Computed values

[transition-state theory on ωB97M-V//r²SCAN+rVV10] amorphous-phase SiO2, θ(F) = 4.1 nm⁻², etch step (*O)SiF3 + H(g) → *O• + SiHF3(g) (H• breaking the last Si-O back bond, from the Si side; once the site has reacted with 2 HF), initial bond lengths at one Si site: Si–F 1.56, 1.57, 1.57 Å, Si–O 1.60 Å, cell area 1.45 nm² (remark: r2SCAN+rVV10 missed its lab check on barriers; one patch of a glass that a learned potential made; one site of one small amorphous model; other bonds change too; semilocal DFT tends to lower or remove radicals' barriers; the products lie above the transition state; the surface is metastable, as it has a lower form): log10 of the rate in s⁻¹ at which a free site reacts over the barrier with the gas at 1 Torr, 25 °C = -31.1, log10 of the rate in s⁻¹ at which a free site reacts over the barrier with the gas at 1 Torr, 250 °C = -15.5, log10 of the rate in s⁻¹ at which a free site reacts over the barrier with the gas at 1 Torr, 600 °C = -7.3